First-principles data

crystal; space group; method; remark; result; lab value
tetragonal ZnGa2 intermetallic; No. 139; DFT-r2SCAN; -; "3d orbital population per Zn atom (occupied states) 10; occupied Zn 3d band center relative to the Fermi level -7.79 eV; 4s orbital population per Ga atom (occupied states) 1.3; occupied Ga 4s band center relative to the Fermi level -5.57 eV; 4p orbital population per Ga atom (occupied states) 2.2; occupied Ga 4p band center relative to the Fermi level -4.42 eV"; -
monoclinic Na2Ag(CO3)2; No. 14; r2SCAN shifted to the HSE06 gap; -; "long-wavelength index of refraction 1.80; electronic contribution to the dielectric constant 3.22; optical constant n at 589 nm 2.01; optical birefringence (λ → ∞) 0.306; optical birefringence at 589 nm 0.473; threshold energy for direct absorption of 1 per micrometer 2.19 eV"; -
trigonal NiRhBi2 intermetallic; No. 164; DFT-r2SCAN; -; "elastic constant C11 155 GPa; elastic constant C12 87.3 GPa; elastic constant C13 87.2 GPa; elastic constant C33 178 GPa; elastic constant C44 54.7 GPa; elastic constant C14 8.0 GPa"; -
tetragonal Mn2Al intermetallic; No. 139; DFT-r2SCAN; -; "d ln μ/d ln V of the magnetic moment μ 1.18; bulk modulus B 87.2 GPa"; -
tetragonal Sr2CaZn2 intermetallic; No. 127; DFT-r2SCAN; -; ρλ along the worst axis 18.1 ×10⁻¹⁶ Ω m²; -
palladseite (Pd17Se15); -; DFT-r2SCAN; metallic, and in good metals electrons carry most of the heat; "K/G 3.17; longitudinal elastic wave velocity (vl) 4.36 km/s; vt 2.06 km/s; Debye sound velocity vD 2.31 km/s; Debye temperature 258 K; amorphous limit of the lattice thermal conductivity 0.66 W m-1 K-1"; Debye temperature 234 K (calorimetric)
trigonal Ti3SnCN; No. 164; DFT-r2SCAN; -; "Vzz at the Sn nucleus -27.7 ×10²¹ V/m²; ηQ(Sn) 0.00; Vzz at the C nucleus 0.38 ×10²¹ V/m²; ηQ(C) 0.00; Vzz at the N nucleus -0.12 ×10²¹ V/m²; ηQ(N) 0.00"; -
RbLi6SbO6; R-3m; DFT-r2SCAN; -; "magnitude of e²qQ/h at the Li site 0.214 MHz; max. NQR freq. (Li) 0.108 MHz; Vzz at the Sb nucleus 3.04 ×10²¹ V/m²; ηQ(Sb) 0.00; magnitude of e²qQ/h at the Sb site 39.9 MHz; max. NQR freq. (Sb) 12.0 MHz"; -
RbCd4P3; R-3m; r2SCAN+rVV10; -; "electron DOS mass mde 0.10 m_0; effective conduction band density of states (300 K) 8e+17 per cm³; energy separation between the two lowest conduction bands 0.79 eV; effective hole mass 0.47 m_0; m*_DOS,h 0.96 m_0; effective density of states in the valence band at 300 K 2.3e+19 per cm³"; -
triclinic barium tin vanadium fluoride (BaSnVF6); No. 1; r2SCAN+U shifted to the HSE06 gap; -; "real part of the refractive index at 589 nm with the electric field 43° off the a axis 1.70; real part of the refractive index at 589 nm with the electric field 49° off the a axis 1.72; refractive index at 589 nm for light polarized at 21° to b 1.75"; -
Tl2MoO4; C2; DFT-HSE06; -; "theoretical lowest direct bandgap 4.30 eV; theoretical SOC-corrected band gap 3.94 eV; theoretical minimum direct band gap with spin-orbit coupling 4.15 eV"; -
Na2Si3O7; P21/c; DFT-r2SCAN; -; "elastic shear modulus 30.6 GPa; elastic modulus 77.8 GPa; Poisson's ratio σ 0.27; density ρ 2.49 g/cc; bulk modulus B 55.9 GPa; elastic anisotropy index Aᵁ 0.41"; -
rhombohedral CrGa intermetallic; No. 166; DFT-r2SCAN; -; "d ln μ/d ln V of the magnetic moment μ 1.06; bulk modulus B 88.6 GPa"; -
tetragonal Hf3ZrZn2 intermetallic; No. 123; DFT-r2SCAN; -; "Vzz at the Zr nucleus -1.32 ×10²¹ V/m²; ηQ(Zr) 0.00; magnitude of e²qQ/h at the Zr site 5.61 MHz; max. NQR freq. (Zr) 1.68 MHz; Vzz at the Zn nucleus -0.96 ×10²¹ V/m²; ηQ(Zn) 0.00"; -
triclinic nickel chromium sulfide (NiCr11S16); No. 2; DFT-r2SCAN; -; "nearest-neighbour Cr–S distance 2.35 Å; nearest-neighbour Ni–S distance 2.41 Å"; -
tetragonal Y2AuZn3Al4 intermetallic; No. 115; DFT-r2SCAN; -; ρλ along the worst axis 18.8 ×10⁻¹⁶ Ω m²; -
Nb2MoS6; C2/m; r2SCAN+rVV10; -; "4d orbital population per Mo atom (occupied states) 5.2; occupied Mo 4d band center relative to the Fermi level -3.05 eV; 4d orbital population per Nb atom (occupied states) 3.9; 3p orbital population per S atom (occupied states) 4.4; occupied S 3p band center relative to the Fermi level -3.35 eV"; -
triclinic C2H8Br3CuNO; No. 2; r2SCAN+rVV10; -; "conduction-band effective mass at 18° from the c axis 19 m_0; CB effective mass me* at 28° from the a* direction 49 m_0"; -
orthorhombic K2Ag2GeS4; No. 70; DFT-r2SCAN; -; "mean atoms-in-molecules (AIM) charge on K 0.84 e; mean atoms-in-molecules (AIM) charge on Ag 0.35 e; mean atoms-in-molecules (AIM) charge on Ge 1.37 e; mean atoms-in-molecules (AIM) charge on S -0.94 e"; -
tetragonal AgCuSO4; No. 82; r2SCAN shifted to the HSE06 gap; -; "theoretical offset of the absorption onset above the band gap 1.06 eV; threshold energy for direct absorption of 10 per micrometer 5.25 eV; optical absorption coefficient for vertical transitions at a wavelength of 589 nm 0.00 per μm; ideal PCE at 0.5 μm absorber thickness (direct transitions only) 4.0 %"; -
rhombohedral BaPt2Cu intermetallic; No. 166; DFT-r2SCAN; -; D(EF) 0.53 per eV per atom; -
monoclinic zinc molybdenum oxide (ZnMo2O7); No. 4; DFT-r2SCAN; -; "Vzz at the Zn nucleus 3.84 ×10²¹ V/m²; ηQ(Zn) 0.40; magnitude of e²qQ/h at the Zn site 11.3 MHz; max. NQR freq. (Zn) 3.30 MHz"; -
triclinic ZrTi2Ni6 intermetallic; No. 2; DFT-r2SCAN; -; average interband ε₂ between 800 and 2500 nm 25; -
La4ZnIn2; R-3m; DFT-r2SCAN; -; "5d orbital population per La atom (occupied states) 2.2; occupied La 5d band center relative to the Fermi level -1.37 eV; 4f orbital population per La atom (occupied states) 0.1; occupied La 4f band center relative to the Fermi level -0.83 eV; 3d orbital population per Zn atom (occupied states) 10; occupied Zn 3d band center relative to the Fermi level -7.24 eV"; -
monoclinic RbCaSbS4; No. 11; r2SCAN+rVV10; -; "magnitude of e²qQ/h at the Ca site 1.80 MHz; max. NQR freq. (Ca) 0.356 MHz; Vzz at the Sb nucleus -2.12 ×10²¹ V/m²; ηQ(Sb) 0.98; magnitude of e²qQ/h at the Sb site 27.8 MHz; max. NQR freq. (Sb) 7.39 MHz"; -
monoclinic strontium vanadium sulfide (Sr2VS4); No. 11; r2SCAN+rVV10; -; net magnetization 0.00 μ_B/atom; -
orthorhombic CsPd2Bi intermetallic; No. 59; r2SCAN+rVV10; -; ΔEf -0.32 eV/atom; -
tetragonal manganese boride (Mn5B3); No. 140; DFT-r2SCAN; -; "lightness in the CIE L*a*b* color space 80; a* 0.00; CIELAB b* (+ yellow, − blue) 4; CIE 1976 a,b chroma 4"; -
La3Ag4Al2; C2/m; DFT-r2SCAN; -; "⟨V_Bader⟩(La) 23.8 Å³; ⟨V_Bader⟩(Ag) 27.6 Å³; ⟨V_Bader⟩(Al) 19.1 Å³"; -
orthorhombic yttrium rhodium carbide (YRhC2); No. 38; DFT-r2SCAN; -; "⟨V_Bader⟩(Y) 13.6 Å³; ⟨V_Bader⟩(Rh) 17.9 Å³; ⟨V_Bader⟩(C) 10.9 Å³"; -
La5Ag2Au5; C2/m; DFT-r2SCAN; -; "orbital-resolved DOS at EF for La 5d (eV⁻¹ per La atom) 0.95; orbital-resolved DOS at EF for La 4f (eV⁻¹ per La atom) 0.11; orbital-resolved DOS at EF for Ag 4d (eV⁻¹ per Ag atom) 0.029; orbital-resolved DOS at EF for Au 5d (eV⁻¹ per Au atom) 0.055"; -
trigonal SrRhTeO6; No. 163; DFT-HSE06; -; theoretical band gap 1.80 eV; -